H$_{8}$PNF$_{2}$ (space group F$\bar{4}$3m, #216)
functional: r²SCANh
remark: doubtful: it includes the strain energy of another functional's geometry
mixing energy relative to H$_{4}$NF and H$_{4}$PF in the P$\bar{4}$3m structure: 32.03 meV per atom